{"formula": "InMgSc3", "sg": "I4mm", "xc": "r²SCAN+rVV10", "elastic shear modulus [GPa]": 35, "elastic modulus [GPa]": 89}
{"formula": "Y16Si48N", "sg": "P4mm", "case": "no spin", "xc": "r²SCAN", "computed bandgap energy [eV]": 0.00}
{"formula": "W2LaRbO8", "sg": "C2/m", "case": "Nb_{W}", "xc": "the study of a defect (r²SCAN, along one configuration coordinate)", "HR factor of the defect": 23.1, "room-temperature linewidth of the acceptor emission band [eV]": 0.665}
{"formula": "Nd2O2Se", "sg": "P-3m1", "xc": "HSE", "remark": "4f levels left out", "computed direct band gap [eV]": 3.64}
{"formula": "PbRh5Sb3", "sg": "Cmcm", "xc": "r²SCAN", "volume per atom [Å³/atom]": 20.0}
{"formula": "InCu3O6", "sg": "R-3m", "xc": "r²SCAN+rVV10", "mass per unit volume [g cm⁻³]": 4.57, "E_compound − E_competing phases [meV per atom]": 264, "cohesive energy [eV/atom]": 3.93}
{"formula": "InRb2Ge4As7(401) surface", "sg": "Cm", "xc": "r²SCAN", "surface energy [J/m2]": 0.35}
{"formula": "CaMn(CO3)2", "sg": "R-3", "xc": "r²SCAN+U", "computed direct band gap [eV]": 4.54}